Computed values

Formula & Case & Functional & Remark & Lower limit of log10 of the uptake rate on Cu(111) over that on bare Al2O3 (150 °C) & Lower limit of log10 of the uptake rate on Cu(111) over that on bare Al2O3 (250 °C) & Lower limit of log10 of the uptake rate on Cu(111) over that on bare Al2O3 (350 °C) & Upper limit of log10 of the uptake rate on Cu(111) over that on bare Al2O3 (150 °C) & Upper limit of log10 of the uptake rate on Cu(111) over that on bare Al2O3 (250 °C) & Upper limit of log10 of the uptake rate on Cu(111) over that on bare Al2O3 (350 °C) \\
\hline
bare Cu(111) versus bare amorphous Al2O3 & initial uptake of HfCl4 after the inhibitor (dimethylamino)trimethylsilane (100 Pa; a full layer wherever it stays), precursor at 10 Pa & transition-state theory on rev-vdW-DF2//r2SCAN+rVV10 (no better than guessing on published processes) & this method missed its lab check on sticking probabilities; first steps on ideal surfaces, not a film's selectivity; one patch of a glass that a learned potential made; the limits are for a further step that takes 1 s or no time; this approach missed its lab check on selectivity; uptake on bare Al2O3 may be too high & -8.8 & -10.2 & -11.1 & 0.0 & 0.0 & 6.0 \\